Calculated properties

r²SCAN run on bixbyite In2O3 (#206), Hf–Al complex (Hf_In–Al_In), charge state +1, on the In site with 6 O neighbors at 2.18 Å and the In site with 6 O neighbors at 2.13–2.23 Å finished: Bader charge on a single O atom at 3.8 Å from the defect centre, the higher of 2 distinct values there = -1.32 e, Bader charge of one In atom 3.9 Å from the defect center = 1.94 e, Bader charge of one In atom 4.5 Å from the defect center = 1.92 e, Bader charge of one In atom 4.6 Å from the defect center = 1.92 e, Bader charge of one In atom 5.3 Å from the defect center = 1.94 e
r2SCAN ΔSCF on r2SCAN+rVV10 geometries run on β-Si3N4(0001) with 6.0 NH2 and 6.0 NH per nm², C atom (in C6H18N3Si; bonded to 3 H and N; one of 6 alike) of the adsorbed product of the step N-H* + SiH(NMe2)3 → N-Si(NMe2)3* + H2, coverage 0.67 per nm² (remark: not checked against measurements; the product may have lower forms) finished: C 1s CLS (ref.: C bonded to 3 H and N in SiH(NMe2)3 gas) = -1.09 eV, initial-state term of the carbon 1s core-level shift (CLS), taking carbon bonded to 3 H and N in an isolated SiH[N(CH₃)₂]₃ molecule as zero = -0.28 eV, ΔBE_FS(C 1s) vs. C bonded to 3 H and N in gas-phase HSi(NMe2)3 = -0.81 eV
ωB97M-V/SMD//B3LYP-D4 run on oxidation of the Ge–Si bond in SiGe (modeled as a GeH3-SiH3 cluster) by H2O2 together with F⁻ in aqueous solution, 3 additional explicit water molecules, 1 M preassociated etchant, stepwise oxidation (remark: this method missed its lab check) finished: Gibbs free energy of the product complex relative to the separated reactants at 25 °C = -400.7 kJ mol⁻¹
PBEsol on r2SCAN+rVV10 geometries run on (001)-oriented SrTiO3/SrHfO3 perovskite superlattice, alternating 3 and 1 cation layers, stress-free, SG Pc (No. 7), pseudocubic a ≤ b (remark: not checked against measurements; its symmetry isn't settled) finished: average a-axis dynamical effective charge of hafnium = 5.80 e, mean Born charge of hafnium in the b direction = 5.80 e, mean hafnium Born dynamical charge along c = 6.96 e, average a-axis dynamical effective charge of oxygen = -2.98 e, mean Born charge of oxygen in the b direction = -2.98 e, mean oxygen Born dynamical charge along c = -3.09 e
transition-state theory with Eckart tunneling on ωB97M-V//ωB97X-D3(BJ) run on homogeneous gas-phase protolytic reaction between Ga(C2H5)2Cl and HCl producing Ga(C2H5)Cl2 and C2H6 (remark: this method missed its lab check on rates) finished: log10 of the high-pressure-limit rate constant (cm³ molecule⁻¹ s⁻¹) at 100 °C = -18.4, log10 of the high-pressure-limit rate constant (cm³ molecule⁻¹ s⁻¹) at 200 °C = -17.4, log10 of the high-pressure-limit rate constant (cm³ molecule⁻¹ s⁻¹) at 300 °C = -16.6, log10 of the high-pressure-limit rate constant (cm³ molecule⁻¹ s⁻¹) at 400 °C = -16.1
HSE06-D3(BJ)//r2SCAN+rVV10 run on MgF2(110), ligand transfer F* + SiBr4 → Br* + SiFBr3, which hands Br to a top Mg atom (originally bonded to 5 F), 1.58 nm² cell (remark: r2SCAN+rVV10 missed its lab check on barriers) finished: intrinsic barrier from the adsorbed state = 0.70 eV, ETS relative to the separated reactants = -0.22 eV, reverse barrier height referenced to the adsorbed products = 0.53 eV
r²SCAN run on non-crystalline InGaZnO4 formed by cooling at 3 kelvin per picosecond, O atom (bonded to 1 In, 1 Ga and 2 Zn; 3.80 Å from the defect) at an O vacancy (charge +2; the missing O was bonded to 2 In and 1 Ga; nearest metals Ga at 2.3 Å, In at 2.5 Å, Zn at 2.6 Å, In at 2.9 Å and Zn at 3.2 Å) (remark: not checked against measurements; a learned potential made the glass; includes a lasting rearrangement of the glass; without the cell's charged background, about 0.2 eV higher per unit of positive charge; with the core hole its sign may differ) finished: initial-state O 1s core-level binding energy shift relative to the O average in the defect-free film = 0.47 eV, O 1s binding energy shift without final-state effects, relative to the same atom in the absence of the defect = 0.12 eV
ωB97X-D3(BJ) run on gaseous Sc(allyl)3, name: tris(allyl)scandium finished: q_Hirshfeld(Sc) = 0.41 e, least positive Hirshfeld charge on one allyl ligand = -0.14 e, most positive Hirshfeld charge on one allyl ligand = -0.13 e